Task: estimate the transition-state theory on r2SCAN+rVV10 result for the reaction Ru(tmm)(CO)3 → Ru(tmm)(CO)2* + CO (Ru(tmm)(CO)3 = tricarbonyl(trimethylenemethane)ruthenium) at a full inhibitor layer of butylphosphonic acid (bound by BuPO3H2 + OH* → PC4H10O3* + H2O; 1.4 per nm²) on amorphous WO3 with 4.1 OH/nm² (model of the native oxide on W) (1.46 nm² surface unit cell, gas-phase pressure of 10 Pa) (remark: not checked against measurements; an unconfirmed saddle; one patch of a glass that a learned potential made; with estimated vibrations).
Answer: log₁₀ of the net reaction rate per surface site (s⁻¹) at 150 °C, side reactions ignored -12.8, log₁₀ of the net reaction rate per surface site (s⁻¹) at 250 °C, side reactions ignored -10.5 and log₁₀ of the net reaction rate per surface site (s⁻¹) at 350 °C, side reactions ignored -8.9

Task: estimate the r2SCAN result for AgAuZn2 [Fm-3m] (r2SCAN structure).
Answer: ρ₀ × λ, isotropic constant electron mean free path 8.54 ×10⁻¹⁶ Ω m²

Task: estimate the BEEF-vdW on rev-vdW-DF2 geometries result for an ordered monolayer of the phosphonic acid C11H25O3P (R-PO(OH)2 → RPO3H* + ½ H2, R = undecyl) on pristine (111) facet of Cu (packing density 3.64 molecules/nm², 1 per supercell) (remark: this kind of calculation missed its lab check; such changes were mostly too negative).
Answer: Φ_coated − Φ_uncoated -0.86 eV

Q: What does unimolecular rate theory on PBE0-D3(BJ) give for gaseous CH3C(NH)NH2 (10 Pa in 100 Pa of N2) (remark: the same calculation in ωB97M-V missed its lab check on main-group rates; faster routes may be missing)?
A: The log10(total rate constant/s⁻¹) for single-step unimolecular thermal decomposition at 100 °C is -24.2, the log10(total rate constant/s⁻¹) for single-step unimolecular thermal decomposition at 200 °C is -16.4, the log10(total rate constant/s⁻¹) for single-step unimolecular thermal decomposition at 300 °C is -11.2, the log10(total rate constant/s⁻¹) for single-step unimolecular thermal decomposition at 400 °C is -7.6 and the T(k_tot = 0.01 s⁻¹) for one-step unimolecular decomposition is 640 °C.

Task: estimate the r2SCAN-D4//ωB97X-D3(BJ) result for the dissociative attachment process e + AlHBr2 → H + AlBr2⁻ in the gas phase (remark: not checked against measurements).
Answer: thermochemical reaction threshold ΔE(0 K) 1.07 eV

Q: What does PBEsol on HSE06 geometries give for the vacancy–vacancy complex (V_Ga–V_As) in zinc-blende GaAs (charge +1, spin 1/2, about Cs symmetry, nucleus: Ga with 4 As at 2.44 to 2.50 Å, 5.91 Å from the atom with the most spin, mean of 2 alike) (remark: sensitive to the k-mesh)?
A: The Voronoi atomic spin population ρ is 0.021 electrons.

Task: estimate the ωB97M-V//r2SCAN+rVV10 result for Pt(MeCp)Me3 adsorbed on amorphous HfO2 with 6.7 OH per nm² (intact molecule, surface coverage 0.84 nm^-2) (remark: not checked against measurements; one small patch, and a learned potential made the glass).
Answer: energy of adsorption, negative when adsorption is favorable -1.20 eV

Q: What does r2SCAN give for 4H-SiC (P63mc) doped with 3.8×10²⁰ cm⁻³ B (0.781% of the C sublattice) (periodic array of neutral dopants, site beside 4 Si (quasi-cubic), at the undoped r2SCAN lattice, a competing form, moved to the site beside 4 Si (hexagonal), site symmetry 3m) (remark: not checked against measurements)?
A: The E_rel vs. the preferred configuration of 3m site symmetry is 0.05 eV, the ⟨d_NN⟩ around B is 1.931 angstrom, the minimum nearest-neighbor bond length d_min of B is 1.924 angstrom, the longest bond length around B is 1.934 angstrom, the displacement of the B atom from its ideal lattice site is 0.02 angstrom and the magnetic moment per dopant atom is 0.59 Bohr magnetons.

Task: estimate the r2SCAN result for heavily P-doped Si3Ge (P-4m2, doping level 1.5×10²¹ cm⁻³, 12.5% of Ge replaced) (ordered alloy, periodically repeated neutral dopants, lattice constants fixed at the undoped r2SCAN values, no SOC) (remark: not checked against measurements).
Answer: rigid-band E_F − E_CBM of the pure host at equal electron concentration 0.539 eV and Fermi-level density of states N(E_F) for the same number of electrons in rigid host bands 7e+21 per eV per cm³

Task: estimate the r2SCAN-D4//ωB97X-D3(BJ) result for gaseous AlCl2(SH) (name: dichloro(sulfanyl)aluminium) (remark: not checked against measurements).
Answer: vertical ionisation energy (VIE) 10.39 eV, adiabatic ionization potential 9.94 eV, AEA 1.25 eV and anion VDE 2.38 eV

Q: What does rev-vdW-DF2 give for graphene-supported Rh_6 cluster (lowest-energy isomer identified, without surface reaction) (remark: the same calculation in r2SCAN+rVV10 missed its lab check)?
A: The energy gain per atom on clustering of isolated adatoms (positive if clustering is favorable) is 1.71 eV, the adatom detachment energy (one atom, final state an isolated adatom) is 2.38 eV, the formation energy per atom with respect to bulk metal is 2.51 eV, the E_b/n relative to isolated gas-phase atoms (positive = bound) is 3.60 eV, the splitting energy into 4-atom + 2-atom adsorbed clusters is 3.44 eV and the splitting energy into 3-atom + 3-atom adsorbed clusters is 4.07 eV.

Task: estimate the r2SCAN+rVV10 result for the reaction Si-H* + Ru(tmm)(CO)3 → Si-Ru(CO)3(tmm·H)* (Ru(tmm)(CO)3 = tricarbonyl(trimethylenemethane)ruthenium) on Si(100)-(2×1):H with one H per dimer atom (slab cell with a surface area of 1.18 nm²) (remark: this method missed its lab check on barriers; from a constrained structure, not a true saddle).
Answer: activation barrier from the adsorbed state 1.58 eV and transition-state energy referenced to the reactants at infinite separation 1.19 eV

Task: estimate the LDA result for perovskite BaTiO3 with 1 Ga for Ti and 1 F for O in 8 formula units (lowest arrangement found, stress-free, space group Cm, pseudocubic axes a ≤ b ≤ c) (remark: not checked against measurements; includes local shifts around the defects).
Answer: average polar displacement of Ti along a 0.019 angstrom, mean Ti polar displacement along the b axis 0.019 angstrom and average polar shift of Ti in the c direction 0.128 angstrom

Task: estimate the HSE06 result for the Ge–C complex (Ge_Si–C_Si) in low quartz (SiO2) (charge -1, spin 1/2, about C1 symmetry, nucleus: O with 1 C at 1.32 Å and 1 Ge at 2.00 Å, 2.0 Å from the atom with the most spin) (remark: this charge is never the stable one).
Answer: ¹⁷O HFC principal value A_ii (lowest in magnitude) -108 MHz, ¹⁷O principal hyperfine coupling constant (middle by magnitude) -108 MHz, ¹⁷O A-tensor eigenvalue of largest magnitude -205 MHz and core contribution to the ¹⁷O Fermi contact term 25.2 MHz

Task: estimate the ωB97X-D3(BJ) result for the SiH2I2 + N2H4 → SiH2INHNH2 + HI protolysis transition state in the gas phase (singlet PES).
Answer: H-I distance (forming bond) 2.04 angstrom and H–I Mayer bond order (forming bond) 0.56

Q: What does ωB97M-V//ωB97X-D3(BJ) give for gaseous B(vinyl)Cl2 (name: dichloro(vinyl)borane) (remark: not checked against measurements)?
A: The vertical ionisation energy (VIE) is 10.72 eV, the adiabatic ionization potential is 10.12 eV, the electron affinity at the fixed neutral geometry is 0.31 eV, the AEA is 0.66 eV and the anion VDE is 0.86 eV.

Q: What does HSE06 give for interstitial H (H_i) in wurtzite AlN [P63mc, no. 186] (most stable configuration of each charge state) (remark: not checked against measurements)?
A: The (−1/+1) CTL above the VBM is 3.23 eV, the pressure coefficient of ε(+1/-1) − E_V is -4 meV/GPa and the d[E_C − ε(+1/-1)]/dP is 48 meV/GPa.

Task: estimate the r2SCAN+rVV10 result for the reaction OH* → O* + H* (ligand's decomposition on a metal; following H2O → OH* + H) on clean iridium (111) surface (lateral cell area of 1.02 nm²) (remark: not checked against measurements).
Answer: reaction energy ΔE -0.26 eV

Q: What does ωB97M-V/SMD//B3LYP-D4 give for the aqueous cleavage of the Si-N bond of Si(NH2)2F-NHSiH3 (a cluster model of silicon nitride) by HO2⁻ (keeping its O-O bond) (extra explicit waters: 3, etchant: 1 M, mechanism: associative) (remark: this method missed its lab check; probably overstates the barrier, as another protonated group would leave first; ωB97M-V's Si-N barriers are far below those from measured etch rates)?
A: The Δ‡G at 25 °C (greatest increase from the reactants or any preceding local minimum, counting those off the path) is 46.4 kJ/mol, the lg(k/s⁻¹) per bond from Eyring theory at 25 °C and c(etchant) = 1 mol/L is 4.7 and the per-bond log_10(k_TST/L mol⁻¹ s⁻¹) at 25 °C in the dilute limit is 6.5.

Q: What does optB88-vdW//r2SCAN+rVV10 give for an inhibitor layer of butylsilane (bound by SiH3(nBu) → SiC4H11* + ½ H2) on clean (100) surface of TiN (slab cell with a surface area of 1.78 nm²) (remark: r2SCAN+rVV10 missed its lab check on layers' densities and losses)?
A: The coverage-dependent reaction energy per added molecule (0 to 0.6 molecules per nm²) is -0.68 eV, the coverage-dependent reaction energy per added molecule (0.6 to 1.1 molecules per nm²) is -0.88 eV, the coverage-dependent reaction energy per added molecule (1.1 to 1.7 molecules per nm²) is -0.96 eV and the coverage-dependent reaction energy per added molecule (1.7 to 2.2 molecules per nm²) is -0.91 eV.

Task: estimate the scalar-relativistic CCSD(T) result for the isolated neutral He–Hg diatomic system (lowest-energy state found, zero impact parameter, as a function of c.m. collision energy) (remark: not checked against measurements).
Answer: r_min(E = 1 eV) 1.984 angstrom, r_min(E = 3 eV) 1.616 angstrom, r_min(E = 10 eV) 1.248 angstrom, r_min(E = 30 eV) 0.962 angstrom, r_min(E = 100 eV) 0.689 angstrom and r_min(E = 300 eV) 0.486 angstrom

Q: What does ωB97M-V//ωB97X-D3(BJ) give for the gas-phase dissociation GaMe2(SiMe3) → GaMe(SiMe3) + CH3 (remark: not checked against measurements)?
A: The D_0 is 3.12 eV.

Task: estimate the harmonic transition-state theory on optB88-vdW//rev-vdW-DF2 result for surface decomposition of CCN* to C2* + N* on the Si termination of NiSi2(111) (remark: the same calculation in rev-vdW-DF2 missed its lab check on barriers; the surface itself rearranges; a much lower path may exist).
Answer: lg(k_fwd/s⁻¹) at 200 °C -7.9, lg(k_fwd/s⁻¹) at 300 °C -4.3, lg(k_fwd/s⁻¹) at 400 °C -1.7 and log10(k_rev/s⁻¹) at 300 °C, per site at unit coverages 5.6

Task: estimate the r2SCAN result for a Zn atom (bonded to 4 O; to 3 O without the defect; 3.98 Å from the defect) at an O vacancy (charge 0; the missing O was bonded to 1 Ga and 3 Zn; nearest metals Zn at 1.4 Å, Zn at 1.6 Å, Zn at 2.0 Å, Ga at 2.5 Å and Zn at 2.9 Å) in non-crystalline In–Ga–Zn oxide with [In]:[Ga]:[Zn] = 1:3:6 (remark: such values missed their lab check; a learned potential made the glass).
Answer: ⁶⁷Zn quadrupolar coupling constant C_Q 40.6 MHz and EFG asymmetry parameter η 0.14